Formula	Space group	System	Functional	Remark	Average Fermi velocity [×10⁵ m/s]
Cu$_6$TlS$_4$	I4/mmm	r2SCAN-relaxed structure	hybrid DFT (HSE06)	-	3.51
La3Ge3Cl2	C2/m	r2SCAN structure, axes b < c < a	r2SCAN+SOC	without dispersion, so weakly bound layers or chains may lie too far apart	3.60
Ag$_4$Lu	I4/m	r2SCAN-relaxed structure	DFT (r2SCAN)	-	8.07
CaCu2Ge2	I4/mmm	r2SCAN structure	LAK	-	9.12
Nb$_7$B$_6$C$_3$	Cmmm	r2SCAN-optimized geometry with lattice parameters a < c < b	DFT (PBEsol)	-	4.92
Al$_3$NiY	Pnma	r2SCAN-optimized geometry with lattice parameters b < a < c	DFT (PBEsol)	-	4.83
PtGe2	Pnnm	r2SCAN structure, axes c < a < b	hybrid DFT (HSE06)	-	7.49
Mo$_3$B$_2$	P4/mbm	r2SCAN-relaxed structure	DFT (PBEsol)	-	5.65
Ga$_8$Cu$_3$Lu$_3$	Immm	r2SCAN-relaxed structure, a < b < c	DFT (r2SCAN)	-	5.36
Ni$_6$MgGe$_6$	P6/mmm	r2SCAN-relaxed structure	hybrid DFT (HSE06)	-	5.32
TaNiP2	Pnma	r2SCAN structure, axes b < a < c	DFT (PBEsol)	-	4.06
Rh$_2$BaB$_2$	I4/mmm	r2SCAN-relaxed structure	r2SCAN+SOC	-	5.61
Cu$_4$RbSe$_3$	P4/mmm	r2SCAN-relaxed structure	hybrid DFT (HSE06)	-	4.46
Ca3Ag8	Im-3m	r2SCAN structure	hybrid DFT (HSE06)	-	6.74
Li2AgIn	F-43m	r2SCAN structure	DFT (r2SCAN)	-	11.3
Al$_2$Pd	Fm-3m	r2SCAN-relaxed structure	hybrid DFT (HSE06)	-	13.1